Simulation summary

[DFT (r2SCAN)] Sn2Al2GaRhSc3, film, in (010) orientation,, t_film ≈ 12 Å, surface ∥ parent {10-10}_hex, Zr replacing the outermost Sc: work function Φ = 3.76 eV
[DFT (LDA)] SnGe (P-1), Sb substituting for Sn (site 2 of 3), 1 in 12: average DOS within approximately ±0.4 eV of the Fermi level = 0.177 states/eV per atom
[MACE-MPA-0 (machine-learned potential)] monoclinic NiPd2 (C2/m), Ag-for-Pd substitution (12-fold site), sublattice concentration 1/24: substitutional energy = 0.20 eV
[AM05] tetragonal AuCo2Hf5 (I4/mcm), Ga-for-Au substitution, sublattice concentration 1/4 (remark: doubtful: it includes the strain energy of another functional's geometry): substitutional energy = 0.26 eV
[DFT (PBEsol)] kesterite CZTS, Te-for-S substitution, sublattice concentration 1/16: substitutional energy = 1.01 eV
[DFT (r2SCAN)] trigonal SnPbMgSe3 (P3m1), (11-20) face, thickness t = 10.3 Å: surface energy = 0.37 J/m²
[r2SCAN+rVV10] Ir5In3 (Cmmm): average DOS within approximately ±0.4 eV of the Fermi level = 0.811 states/eV per atom
[r2SCAN+SOC] Ta3TiVC5 (I4mm), neutral Ta vacancy (site 3 of 3), 50-atom cell: average DOS within approximately ±0.4 eV of the Fermi level = 0.312 states/eV per atom
[hybrid DFT (HSE06)] Sr2Ca4La (P3m1), (11-20) surface, 7.8 Å film: work function Φ = 2.62 eV
[DFT (PBEsol)] tetragonal Ir4La2GeAs3 (P-4m2), neutral native As interstitial, 30-atom host supercell: average DOS within approximately ±0.4 eV of the Fermi level = 0.507 states/eV per atom
[DFT (r2SCAN)] rhombohedral SnPd5 (R32), neutral H interstitial defect, 24-atom supercell, Sn-rich conditions: E_f = -0.03 eV
[hybrid DFT (HSE06)] monoclinic Ag2K2Rb2AsP (Pm): V/N = 31.2 A^3/atom
[r2SCAN+D3(BJ)] CuV2F12 (P-1): lattice parameter a = 4.880 Å, lattice constant b = 5.154 Å, unit-cell edge length c = 8.517 Å, volumetric mass density = 3.553 g cm⁻³, average distance from each atom to its closest neighbor = 1.787 Å, mean interlayer d-spacing = 8.219 Å
[PBEsol+DMFT] B2 CoSc: largest persistent d-electron local moment in the paramagnet = 0.196 μ_B, maximum instantaneous local moment of a d shell = 1.359 μ_B, quasiparticle mass enhancement = 1.409
[DFT (LDA)] orthorhombic BeGeN2 (Pna2_1), (010) face, thickness t = 14.8 Å: CBM depth below vacuum = 3.57 eV
[DFT (r2SCAN)] Ba2Au3Zn4Sn (C222): lattice parameter a = 6.564 Å, lattice constant b = 6.566 Å, unit-cell edge length c = 10.79 Å